Calculations on GdFe3O6 (Pnma) with r2SCAN yield a formation energy from the elements of -2.2 eV per atom.

Calculations on Ba4CrHfMo2O12 (R-3m) (j: 0.3, double counting: following, bands: r2scan, kelvin: 600) with r2SCAN+DMFT at 600 K with J = 0.3 eV yield a relative change in ρ at one-tenth of the assumed scattering rate of 37 % and a paramagnetic-state electron thermal conductivity at 600 K from dynamical mean-field theory of 3.9 W m-1 K-1.

Calculations on the (010) surface of B2NOF7 (P1) with r2SCAN+rVV10 yield an E_surf of 0.2 J/m2.

Calculations on Cr2Ti2O7 (P-1) with r2SCAN+U, with HSE06's ε∞ yield a maximum phonon frequency ω_max at Γ (with NAC) of 875 cm⁻¹ and a birefringence in the static limit of 1.63.

Calculations on a (001)-oriented surface of Cs3RbTe3S3 (P1) with r2SCAN+rVV10 yield an E_surf of 0.3 J/m2.

Calculations on a (10-11)-oriented surface of HgInPSe (R3m) with r2SCAN+rVV10 yield an E_surf of 0.7 J/m2.

With r2SCAN+rVV10, we obtain for Ag3TaS4 (Pmn21) a density ρ of 5.72 g/cc.

Calculations on Ca2MgBe2P2S2 (P-3m1) with HSE06+D3 yield a net magnetization of 0.0 μ_B/atom.